We ran r2SCAN on BaMgMo$_{2}$O$_{8}$ (P-3m1) and found that its electron density-of-states effective mass is 15 m0, its N$_{C}$ (300 K) is 1.4e+21 cm⁻³, its E$_{CB2}$ − E$_{CB1}$ is 0.00 eV, its effective mass of a hole (m*$_{h}$) is 3.5 m0, its density of states effective mass of holes is 5.3 m0 and its hole effective density of states (Nv) at 300 K is 3e+20 cm⁻³.
When LiTiF$_{5}$ (C2/c) is calculated with r2SCAN, the electron density-of-states effective mass is 19 m0, the N$_{C}$ (300 K) is 2.1e+21 cm⁻³, the E$_{CB2}$ − E$_{CB1}$ is 0.00 eV, the effective mass of a hole (m*$_{h}$) is 9.3 m0, the density of states effective mass of holes is 8.4 m0 and the hole effective density of states (Nv) at 300 K is 6.2e+20 cm⁻³.